With PET-OMat-S (machine-learned potential), we obtain for IrCu$_{11}$ (space group P$\bar{6}$2m, hexagonal) (+1.5% biaxial strain in the (11-20) plane) an energy relative to the unstrained cell of 3.729 meV/atom and a mean in-plane stress, positive in tension of 3.204 GPa.
With PET-OMat-S (machine-learned potential), we obtain for Ti2Ru4Ni2Al3Si (space group I4mm) (-3% biaxial strain in the (001) plane) an energy relative to the unstrained cell of 30.09 meV/atom and a mean in-plane stress, positive in tension of -11.99 GPa.
Calculations on Cd$_{2}$InVAs$_{4}$ (space group I$\bar{4}$, tetragonal) (-0.75% biaxial strain in the (001) plane) with PET-OMat-S (machine-learned potential) yield an energy relative to the unstrained cell of 0.557 meV/atom and a mean in-plane stress, positive in tension of -0.391 GPa.
With PET-OMat-S (machine-learned potential), we obtain for TaCr$_{8}$ (space group I4/mmm, tetragonal) (+1.12% shear strain between [100] and [001]) an energy relative to the unstrained cell of 0.445 meV/atom and a shear stress of 1.007 GPa.
Calculations on Gd2CN2O2 (space group P-3m1) (+0.8% biaxial strain in the (0001) plane) with SevenNet-l3i5 (machine-learned potential) yield an energy relative to the unstrained cell of 1.043 meV/atom and a mean in-plane stress, positive in tension of 1.392 GPa.
Calculations on Cd$_{6}$S$_{2}$Se$_{3}$Te (space group Pm, monoclinic) (+0.8% uniaxial strain along [001]) with Stillinger-Weber (force field) yield an energy relative to the unstrained cell of 0.506 meV/atom and a uniaxial stress, positive in tension of 0.717 GPa.
With rev-vdW-DF2, we obtain for Ge$_{2}$Sb$_{2}$Se$_{5}$ (space group P$\bar{3}$m1, trigonal) (+1% uniaxial strain along [1-100], other dimensions held) an energy relative to the unstrained cell of 0.583 meV/atom and a uniaxial stress, positive in tension of 0.789 GPa.
With PET-OMat-S (machine-learned potential), we obtain for Zn₄TeSSe₂ (space group Cm, No. 8) (+2.4% axial strain in the [010] direction) an energy relative to the unstrained cell of 2.931 meV/atom and a uniaxial stress, positive in tension of 1.620 GPa.
With PET-OMat-S (machine-learned potential), we obtain for La4SnSe3 (space group I4/mmm) (-2.25% uniaxial strain along [110], other dimensions held) an energy relative to the unstrained cell of 4.883 meV/atom and a uniaxial stress, positive in tension of -2.340 GPa.
With r²SCAN, we obtain for Ag (space group Im-3m) (+3.6% uniaxial strain along [001]) (remark: doubtful) an energy relative to the unstrained cell of -4.497 meV/atom.
Calculations on CaC$_{4}$O$_{4}$ (calcium squarate) (space group I4$_{1}$/amd, tetragonal) (+1.6% uniaxial strain along [100], other dimensions held) with PBEsol yield an energy relative to the unstrained cell of 0.916 meV/atom and a uniaxial stress, positive in tension of 1.647 GPa.
Calculations on Hf2Zr2CN3 (space group P3m1) (+3% biaxial strain in the (0001) plane) with MACE-MPA-0 (machine-learned potential) yield an energy relative to the unstrained cell of 37.84 meV/atom and a mean in-plane stress, positive in tension of 15.82 GPa.
With OFR2, we obtain for RbYbSe$_{2}$ (space group R$\bar{3}$m, rhombohedral) (-1% biaxial strain in the (0001) plane) (remark: 4f levels left out) an energy relative to the unstrained cell of 1.742 meV/atom and a mean in-plane stress, positive in tension of -0.915 GPa.
With PBEsol, we obtain for ZnPo (space group P63mc) (+3% biaxial strain in the (0001) plane, other dimensions held) an energy relative to the unstrained cell of 16.20 meV/atom and a mean in-plane stress, positive in tension of 2.594 GPa.
With Stillinger-Weber (force field), we obtain for Zn$_{3}$Se$_{2}$Te (space group I$\bar{4}$m2, tetragonal) (+3% uniaxial strain along [100]) an energy relative to the unstrained cell of 6.328 meV/atom and a uniaxial stress, positive in tension of 2.634 GPa.
With PET-OMat-S (machine-learned potential), we obtain for D03 triiron aluminide (-3.6% uniaxial strain along [111]) an energy relative to the unstrained cell of 15.26 meV/atom and a uniaxial stress, positive in tension of -12.12 GPa.